Simulation summary

According to r2SCAN+rVV10, the 119Sn Mössbauer spectrum of Sr4SnSe5 (space group I4) has a Sn isomer shift relative to CaSnO3 or SnO2 of 3.79 mm/s, a nuclear quadrupole splitting of Sn of 0.97 mm/s, an EFG Vzz (Sn) of -11.7 ×10²¹ V/m² and a Sn quadrupolar asymmetry parameter ηQ of 0.00.
At the r2SCAN+rVV10 level, Sn-119 Moessbauer spectrometry of HgSn2Br6 (space group C2/m, no. 12) shows a Sn isomer shift relative to CaSnO3 or SnO2 of 3.92 mm/s, a nuclear quadrupole splitting of Sn of 0.62 mm/s, an EFG Vzz (Sn) of -7.17 ×10²¹ V/m² and a Sn quadrupolar asymmetry parameter ηQ of 0.51.
At the DFT-r2SCAN level, the 119Sn Mössbauer spectrum of TmPdSn (space group P-62m) shows a Sn isomer shift relative to CaSnO3 or SnO2 of 1.67 mm/s, a nuclear quadrupole splitting of Sn of -0.78 mm/s, an EFG Vzz (Sn) of 8.78 ×10²¹ V/m² and a Sn quadrupolar asymmetry parameter ηQ of 0.70.
At the DFT-r2SCAN level, Sn-119 Moessbauer spectrometry of YSn (space group Cmcm, no. 63) shows a Sn isomer shift relative to CaSnO3 or SnO2 of 1.90 mm/s, a nuclear quadrupole splitting of Sn of 1.32 mm/s, an EFG Vzz (Sn) of -15.8 ×10²¹ V/m² and a Sn quadrupolar asymmetry parameter ηQ of 0.20.
According to DFT-r2SCAN, Sn-119 Moessbauer spectrometry of Zr3SnCN (space group P-3m1, no. 164) has a Sn isomer shift relative to CaSnO3 or SnO2 of 2.03 mm/s, a nuclear quadrupole splitting of Sn of 2.48 mm/s, an EFG Vzz (Sn) of -29.9 ×10²¹ V/m² and a Sn quadrupolar asymmetry parameter ηQ of 0.00.
At the DFT-r2SCAN level, Sn-119 Moessbauer spectrometry of Nb2OsPtSn2 (space group I-42d, no. 122) shows a Sn isomer shift relative to CaSnO3 or SnO2 of 1.39 mm/s, a nuclear quadrupole splitting of Sn of 0.36 mm/s, an EFG Vzz (Sn) of -3.96 ×10²¹ V/m² and a Sn quadrupolar asymmetry parameter ηQ of 0.82.
According to r2SCAN+rVV10, Sn-119 Moessbauer spectrometry of Mg3SnSe4 (space group I-42m, no. 121) has a Sn isomer shift relative to CaSnO3 or SnO2 of 3.98 mm/s, a nuclear quadrupole splitting of Sn of -0.02 mm/s, an EFG Vzz (Sn) of 0.22 ×10²¹ V/m² and a Sn quadrupolar asymmetry parameter ηQ of 0.00.
At the DFT-r2SCAN level, Sn-119 Moessbauer spectrometry of Ca5Rh2Sn (space group I4/mcm, no. 140) shows a Sn isomer shift relative to CaSnO3 or SnO2 of 1.89 mm/s, a nuclear quadrupole splitting of Sn of -0.02 mm/s, an EFG Vzz (Sn) of 0.26 ×10²¹ V/m² and a Sn quadrupolar asymmetry parameter ηQ of 0.00.
According to DFT-r2SCAN, Sn-119 Moessbauer spectrometry of YScSn (space group P4/nmm, no. 129) has a Sn isomer shift relative to CaSnO3 or SnO2 of 1.71 mm/s, a nuclear quadrupole splitting of Sn of -0.21 mm/s, an EFG Vzz (Sn) of 2.49 ×10²¹ V/m² and a Sn quadrupolar asymmetry parameter ηQ of 0.00.
According to DFT-r2SCAN, Sn-119 Moessbauer spectrometry of Sc2SnC MAX phase has a Sn isomer shift relative to CaSnO3 or SnO2 of 2.22 mm/s, a nuclear quadrupole splitting of Sn of 3.07 mm/s, an EFG Vzz (Sn) of -37.1 ×10²¹ V/m² and a Sn quadrupolar asymmetry parameter ηQ of 0.00.
According to DFT-r2SCAN, the 119Sn Mössbauer spectrum of Cu3AuSn (space group P213) has a Sn isomer shift relative to CaSnO3 or SnO2 of 1.83 mm/s, a nuclear quadrupole splitting of Sn of -0.60 mm/s, an EFG Vzz (Sn) of 7.23 ×10²¹ V/m² and a Sn quadrupolar asymmetry parameter ηQ of 0.00.
At the DFT-r2SCAN level, the 119Sn Mössbauer spectrum of Pt2HfSn (space group Cmcm) shows a Sn isomer shift relative to CaSnO3 or SnO2 of 1.77 mm/s, a nuclear quadrupole splitting of Sn of -1.08 mm/s, an EFG Vzz (Sn) of 11.8 ×10²¹ V/m² and a Sn quadrupolar asymmetry parameter ηQ of 0.77.
According to DFT-r2SCAN, Sn-119 Moessbauer spectrometry of MgAgSn (space group I4/mmm, no. 139) has a Sn isomer shift relative to CaSnO3 or SnO2 of 2.51 mm/s, a nuclear quadrupole splitting of Sn of 0.36 mm/s, an EFG Vzz (Sn) of -4.33 ×10²¹ V/m² and a Sn quadrupolar asymmetry parameter ηQ of 0.00.
According to r2SCAN+rVV10, Sn-119 Moessbauer spectrometry of CuScSnTe3 (space group C2/m, no. 12) has a Sn isomer shift relative to CaSnO3 or SnO2 of 3.64 mm/s, a nuclear quadrupole splitting of Sn of -0.63 mm/s, an EFG Vzz (Sn) of 7.30 ×10²¹ V/m² and a Sn quadrupolar asymmetry parameter ηQ of 0.51.
According to r2SCAN+rVV10, Sn-119 Moessbauer spectrometry of RbTiSn2Cl8 (space group P-1, no. 2) has a Sn isomer shift relative to CaSnO3 or SnO2 of 4.01 mm/s, a nuclear quadrupole splitting of Sn of 0.85 mm/s, an EFG Vzz (Sn) of -10.3 ×10²¹ V/m² and a Sn quadrupolar asymmetry parameter ηQ of 0.13.
According to DFT-r2SCAN, Sn-119 Moessbauer spectrometry of CaZnSn (space group P6_3/mmc, no. 194) has a Sn isomer shift relative to CaSnO3 or SnO2 of 1.71 mm/s, a nuclear quadrupole splitting of Sn of 0.31 mm/s, an EFG Vzz (Sn) of -3.69 ×10²¹ V/m² and a Sn quadrupolar asymmetry parameter ηQ of 0.00.